Calculated properties

crystal  symmetry  system  functional  remark  result
HfO2  Pca21  C on O's site next to Sc on Hf's site, charge 0, spin 1/2, on the O site with 3 Hf at a mean 2.10 Å, about C1 symmetry  HSE  this charge is never the stable one; the electron may be partly the host's own  net spin on all the C atoms 0.62 electrons; net spin on all the Hf atoms 0.13 electrons; net spin on all the O atoms 0.23 electrons; net spin on all the Sc atoms 0.02 electrons
4H-silicon carbide  -  substitutional iridium on the silicon site, 4H polytype, charge -1, spin 1, on the hexagonal site of Si, about Cs symmetry  r2SCAN on HSE06 geometries  the ground state is unsure  net spin on all the C atoms 0.79 electrons; net spin on all the Ir atoms 0.79 electrons; net spin on all the Si atoms 0.42 electrons
HfZrO4  Pc  C on O's site next to Ti on Hf's site, polar orthorhombic phase, Hf and Zr in alternate (001) planes, charge +1, spin 1/2, on the O site with 2 Hf and 1 Zr at a mean 2.11 Å, about C1 symmetry  r2SCAN on HSE06 geometries  this charge is never the stable one  net spin on all the C atoms 0.60 electrons; net spin on all the Hf atoms 0.06 electrons; net spin on all the O atoms 0.27 electrons; net spin on all the Ti atoms -0.03 electrons; net spin on all the Zr atoms 0.10 electrons
C  Fd-3m  S on C's site, charge +1, spin 1/2, about C3v symmetry  PBEsol on HSE06 geometries  -  net spin on all the C atoms 0.67 electrons; net spin on all the S atoms 0.34 electrons
monoclinic gallium oxide  -  substitutional carbon on the oxygen site complexed with substitutional iron on the gallium site, charge +1, spin 2, on the Ga site with 6 O at a mean 2.00 Å and the O site with 3 Ga at a mean 1.87 Å, about Cs symmetry  r2SCAN on HSE06 geometries  may be spin-contaminated  net spin on all the C atoms -0.32 electrons; net spin on all the Fe atoms 3.81 electrons; net spin on all the Ga atoms 0.03 electrons; net spin on all the O atoms 0.47 electrons